{"formula": "Al2TaNbS8", "sg": "C2", "case": "+3% biaxial strain in the (001) plane, other dimensions held", "xc": "RPBE", "remark": "doubtful", "m_h* (harmonic average over directions) [m_0]": 1.311}
{"formula": "Ga2AlP2As", "sg": "P3m1", "xc": "WC", "m_h* (harmonic average over directions) [m_0]": 0.202}
{"formula": "TaNb2AsO10", "sg": "P-4", "case": "on the lattice of TaNb2VO10", "xc": "GGA-PBE", "remark": "doubtful", "m_h* (harmonic average over directions) [m_0]": 2.665}
{"formula": "ordered In0.5Al0.5N", "sg": "R3m", "case": "+0.8% uniaxial strain along [0001]", "xc": "PBE+D3", "m_h* (harmonic average over directions) [m_0]": 0.293, "E_strained − E_unstrained [meV atom⁻¹]": 0.782, "tension-positive uniaxial stress [GPa]": 2.385}
{"formula": "Li2CdSiSe4", "sg": "I-4", "case": "-1.2% biaxial strain in the (001) plane", "xc": "DFT-LDA", "m_h* (harmonic average over directions) [m_0]": 1.031}
{"formula": "Bi2RuTiO6", "sg": "R-3", "xc": "WC", "remark": "doubtful: the gap is so narrow that the bands may be inverted", "m_h* (harmonic average over directions) [m_0]": 1.570}
{"formula": "ZnTe", "sg": "P3m1", "xc": "r2SCAN meta-GGA", "m_h* (harmonic average over directions) [m_0]": 0.237, "measured": "ZnTe (zincblende, F-43m): hole mass 0.65 m_e"}
{"formula": "Cs2CdS2O6", "sg": "R-3m", "xc": "PBE+D3(BJ)", "remark": "doubtful", "m_h* (harmonic average over directions) [m_0]": 5.461}
{"formula": "ordered InP0.8As0.2", "sg": "R3m", "xc": "DFT-LDA", "m_h* (harmonic average over directions) [m_0]": 0.095}
{"formula": "KBiHf2O6", "sg": "Amm2", "case": "at 10 GPa", "xc": "GGA-PBEsol", "m_h* (harmonic average over directions) [m_0]": 1.650}
{"formula": "SrYZnTaO6", "sg": "F-43m", "xc": "revPBE", "remark": "doubtful", "m_h* (harmonic average over directions) [m_0]": 0.723}
{"formula": "WO3", "sg": "P1", "xc": "BLYP", "m_h* (harmonic average over directions) [m_0]": 2.482}
{"formula": "ordered AlP0.5Sb0.5", "sg": "P3m1", "case": "-1.5% uniaxial strain along [11-20]", "xc": "MS2", "m_h* (harmonic average over directions) [m_0]": 0.294}
{"formula": "ScPb2VO6", "sg": "Amm2", "xc": "DFT-LDA", "m_h* (harmonic average over directions) [m_0]": 0.496}
{"formula": "MgCdZnO3", "sg": "P3m1", "case": "-2% biaxial strain in the (11-20) plane", "xc": "PBE+D3(BJ)", "remark": "doubtful", "m_h* (harmonic average over directions) [m_0]": 1.101}
{"formula": "Al2Ga4P3As3", "sg": "P1", "case": "-3% uniaxial strain along [010]", "xc": "GGA-PBEsol", "m_h* (harmonic average over directions) [m_0]": 0.195, "E_strained − E_unstrained [meV atom⁻¹]": 7.376, "tension-positive uniaxial stress [GPa]": -3.623}
{"formula": "wurtzite BN", "xc": "GLLB-SC", "m_h* (harmonic average over directions) [m_0]": 0.719}
{"formula": "Sn3SiO8", "sg": "P2/m", "xc": "LAK", "m_h* (harmonic average over directions) [m_0]": 1.657}
{"formula": "MgCdZn2Se4", "sg": "Cm", "xc": "PBE+D3(BJ)", "m_h* (harmonic average over directions) [m_0]": 0.292}
{"formula": "MgZnSn2O6", "sg": "Cm", "xc": "GGA-PBEsol", "remark": "doubtful", "m_h* (harmonic average over directions) [m_0]": 3.304}
{"formula": "Ba2ZrSnO6", "sg": "C2/m", "case": "on the lattice of Pb2ZrSnO6", "xc": "GGA-PBE", "m_h* (harmonic average over directions) [m_0]": 1.120}
{"formula": "AuGaCl4", "sg": "C2/m", "xc": "PBE+D3(BJ)", "remark": "doubtful", "m_h* (harmonic average over directions) [m_0]": 3.217}
{"formula": "CaZnO2", "sg": "P-6m2", "xc": "revPBE", "m_h* (harmonic average over directions) [m_0]": 1.179}
{"formula": "ordered Mg0.5Zn0.5O", "sg": "Cm", "case": "+1.2% uniaxial strain along [010]", "xc": "r2SCAN meta-GGA", "remark": "doubtful", "m_h* (harmonic average over directions) [m_0]": 0.969}